Calculated properties

Ge2Na [C2/m] / DFT-r2SCAN / ΔH_f -0.08 eV atom⁻¹
MgNa2Se4Sn [P4/nbm] / r2SCAN+rVV10 / ΔH_f -1.04 eV atom⁻¹
BiMgO3 [R3] / DFT-r2SCAN / ΔH_f -1.78 eV atom⁻¹
GdSiBO5 [P21/c] / DFT-r2SCAN / ΔH_f -3.20 eV atom⁻¹